{"compound": "InScN2", "space_group": "P4/mmm", "method": "DFT (PBEsol)", "V/N [Å^3/atom]": 11.9}
{"compound": "AuGaAl", "space_group": "P4mm", "method": "MACE-MPA-0 (machine-learned potential)", "remark": "without LO-TO splitting", "highest phonon wavenumber at q = 0 (without LO–TO splitting) [cm^-1]": 297}
{"compound": "TiVCN", "space_group": "R3m", "system": "neutral point defect H_{i}, 28-atom cell, from the pure elements", "method": "SevenNet-l3i5 (machine-learned potential)", "E_f [eV]": 1.31}
{"compound": "NbTa2C2Si", "space_group": "I4mm", "system": "(1 1 0) surface, 4.4 Å film", "method": "DFT (PBE)", "surface formation energy [J m-2]": 1.80}
{"compound": "TiGeO4", "space_group": "Cmmm", "system": "(1 0 0) surface, 9.6 Å film", "method": "DFT (PBE)", "CBM depth below vacuum [eV]": 6.31}
{"compound": "GeSi2N4", "space_group": "Pm", "system": "neutral point defect Ge_{i}, 42-atom cell", "method": "revPBE+D3(BJ)", "computed max. energy gap near EF [eV]": 2.024, "computed E_LUMO − E_HOMO [eV]": 1.076}
{"compound": "tetragonal scheelite KO4I", "system": "neutral point defect V_{I}, 24-atom cell, from the pure elements", "method": "revPBE+D3(BJ)", "remark": "doubtful: it includes the strain energy of another functional's geometry", "E_f [eV]": 0.28}
{"compound": "Hg3Cd3Se2STe3", "space_group": "Cm", "method": "DFT (PBEsol)", "lattice parameter a [Å]": 7.675, "cell parameter along the b axis [Å]": 13.30, "unit-cell edge length c [Å]": 7.668}
{"compound": "Mo2SSe3", "space_group": "Pmn2_1", "system": "free-standing 2D crystal, 1 layer", "method": "DFT (PBEsol)", "remark": "doubtful: it includes the strain energy of another functional's geometry", "ΔHf [eV per atom]": -0.75}
{"compound": "RuIr", "space_group": "R-3m", "system": "(11-20) surface, 5.4 Å film", "method": "DFT (PBEsol)", "surface formation energy [J m-2]": 3.40}
{"compound": "Cu2RbCsO4", "space_group": "Amm2", "system": "(0 1 0) surface, 7.6 Å film", "method": "SevenNet-0 (machine-learned potential)", "surface formation energy [J m-2]": 0.20}
{"compound": "Sn2GeSi", "space_group": "R3m", "system": "(11-20) surface, 8.6 Å film, hydrogen-capped", "method": "DFT (PBEsol)", "film thickness t between the outermost non-hydrogen atom centers [Å]": 6.423, "smallest separation between two non-hydrogen atoms [Å]": 2.578}
{"compound": "Ga13C2", "space_group": "R-3m", "system": "neutral point defect V_{Ga} (next to 6 Ga), 30-atom cell", "method": "MS2", "remark": "doubtful", "DOS near EF (about ±0.4 eV) [states/eV per atom]": 0.340}
{"compound": "WMo3S4Te4", "space_group": "Pm", "system": "neutral Mo vacancy (site 2 of 3), 24-atom cell", "method": "rev-vdW-DF2", "remark": "doubtful", "net spin magnetic moment per cell [Bohr magnetons]": 0.435, "largest local magnetic moment (spin contribution) [Bohr magnetons]": 0.196}
{"compound": "SnGe5N8", "space_group": "Pm", "method": "DFT (PBEsol)", "ε(0)": 11.9}
{"compound": "GaAl3As2Sb2", "space_group": "Pm", "method": "PBE+D3", "harmonic average of the effective mass of holes over crystal directions [m_e]": 0.140, "arithmetic mean of the Voigt and Reuss shear moduli [GPa]": 34.99, "VRH-averaged elastic modulus E [GPa]": 87.50, "Poisson's ratio (Hill)": 0.250, "empirical Vickers hardness estimate [GPa]": 5.283, "aggregate compressional wave velocity VP [km/s]": 4.958}
{"compound": "Pb3S2Se", "space_group": "C2/m", "method": "DFT (PBE)", "remark": "doubtful", "harmonic average of the effective mass of holes over crystal directions [m_e]": 0.144}
{"compound": "Pd4SiGe3", "space_group": "Pm", "method": "DFT (PBEsol)", "V/N [Å^3/atom]": 15.5}
{"compound": "Cd4TeS3", "space_group": "P-43m", "method": "PET-OMat-S (machine-learned potential)", "arithmetic mean of the Voigt and Reuss shear moduli [GPa]": 15.38, "VRH-averaged elastic modulus E [GPa]": 41.61, "formation energy referenced to the F-43m phases of CdTe and CdS [meV/atom]": 28.61, "Poisson's ratio (Hill)": 0.353, "aggregate compressional wave velocity VP [km/s]": 3.716, "transverse acoustic velocity vT in polycrystalline form [km/s]": 1.772}
{"compound": "Ba3Sc2O6", "space_group": "I4/mmm", "method": "r2SCAN+rVV10", "V/N [Å^3/atom]": 16.6}
{"compound": "YLa3O6", "space_group": "P3m1", "system": "point defect F_{O} (site 2 of 6), 5.56% F", "method": "DFT (PBE)", "remark": "doubtful", "net spin magnetic moment per cell [Bohr magnetons]": 0.332, "largest local magnetic moment (spin contribution) [Bohr magnetons]": 0.019}
{"compound": "KAgSb2S4", "space_group": "C2", "system": "(100) surface, 13.6 Å film", "method": "r2SCAN meta-GGA", "surface formation energy [J m-2]": 0.13}
{"compound": "Al2Zr5C3", "space_group": "R-3m", "method": "DFT (PBE)", "DOS near EF (about ±0.4 eV) [states/eV per atom]": 0.356}
{"compound": "IrRb2F6", "space_group": "P-3m1", "system": "neutral point defect Ir_{i}, 27-atom cell", "method": "DFT (PBE)", "maximum change in position of a host atom [Å]": 1.644}